Computed values

| crystal | space group | system | functional | remark | RPBE energy of H2O fragments coadsorbed on neighboring sites [eV] |
|---|---|---|---|---|---|
| ScZr4N5 | I4/m | (001) surface | RPBE | on (001), O next to Zr, H to N | -0.50 |
| orthorhombic La3Ag4Si4(114) | Immm | - | RPBE | on (114), O next to Ag and La, H to La and Si | -0.94 |
| orthorhombic YIrGe2(103) | Immm | - | RPBE | on (103), O next to Y, H to Ir | -1.21 |
| tetragonal Fe3Co4(110) | I4/mmm | - | RPBE | on (110), next to Co and Fe | -0.92 |
| monoclinic Sc4TiN5(31-2) | C2/m | - | RPBE | on (31−2), O next to Sc, H to N | -0.71 |